DFT results

diamond cubic Si (Fd-3m), substitutional Co impurity
functional: r²SCAN
d_min(Co–Si), q = +1: 2.27 Å
displacement of Co from the lattice site in charge state +1: 0.09 Å
d_min(Co–Si), q = 0: 2.24 Å
displacement of Co from the lattice site in charge state 0: 0.05 Å